First-principles data

* gas-phase reaction Hf(MeCp)2(CH3)2 + Si(OH)(NH2)3 → Hf(OSi(NH2)3)(MeCp)(CH3)2 + MeCpH, second reactant: a molecular model of a silanol on nitride; surface modeled: silicon nitride; MeCpH: 1-methylcyclopentadiene: ωB97X-D3(BJ) Hf-O distance (new bond in the first product) 1.95 Å, Hf-O Mayer bond order (new bond in the first product) 1.00, Hirshfeld charge on the Hf in the first product 0.68 e, H-C distance (new bond in the second product) 1.11 Å, H-C Mayer bond order (new bond in the second product) 0.92